Computed values

We ran PBE on Li6Hf2Se7 (C2/c) and found that its density is 4.874 g cm⁻³, its average nearest-neighbor distance is 2.604 Å, its unit cell dimension a is 13.40 Å, its lattice parameter b is 7.655 Å, its unit cell dimension c is 12.88 Å and its conventional unit-cell parameter β is 101.2 °.